{"compound": "clean (111) surface of iridium", "system": "surface Ir atom (bonded to H and 9 Ir, and to B of the adsorbate; 0.1 Å above the adsorbate-free surface's top heavy atom; one of 2 alike) beside reacted BH3 (split into BH (on Ir) and 2 × H (on Ir)), adsorbed at a surface density of 0.98 × 10¹⁴ per cm²", "method": "r²SCAN ΔSCF on r²SCAN+rVV10 geometries", "remark": "its lab check passed, but had no case like this; other products may be lower", "Ir 4f7/2 XPS peak position on a Fermi-referenced binding-energy scale calibrated with one measured line [eV]": 60.75, "Ir 4f7/2 core-level shift with respect to the substrate line [eV]": -0.06, "initial-state component of the Ir 4f7/2 binding energy shift with respect to the substrate line [eV]": -0.32, "core-hole screening contribution to the Ir 4f7/2 BE shift relative to the substrate signal [eV]": 0.26}